Calculated properties

1. trigonal Lu3ThSn2C2 in #156: PBEsol, quasi-harmonic to first order αL (directional mean, 300 K, PBEsol) 9.8 ppm/°C, average αL (PBEsol, 300–1000 K) 10.3 ppm/°C, GGA-PBEsol mean Grüneisen coefficient at 300 K 1.41, αV BT (300 K, PBEsol) 2.56 MPa/K
2. CaTiN2 in P63/mmc: HSE calculated minimum vertical gap between the valence and conduction bands 2.04 eV
3. orthorhombic thorium(IV) selenide in #62: Boltzmann equation in PBEsol average phonon thermal conductivity at 300 K from Boltzmann transport with the PBEsol functional 1.58 W/(m·K)
4. rhombohedral RhTe6Cl3 in #167: r2SCAN+rVV10, averaged at 300 K mean hole effective mass mh* 0.64 m₀